Simulation summary

| Crystal | Space group | Functional | Calculated bandgap [eV] | lab value |
|---|---|---|---|---|
| As2TeSe2 | C2 | HSE | 0.8 | As2TeSe2 (amorphous): optical gap 1.0 eV (298 K, glass; edge at 15% transmission, 0.178 cm thick (absorption about 8 cm-1), optical transmission) |
| Tl2TiBr6 | I4/m | HSE | 2.4 | - |
| Sr3BiO3Br3 | R3m | an optimally tuned hybrid with spin-orbit coupling | 6.6 | - |
| K2GeO2S | C2/m | HSE | 4.3 | - |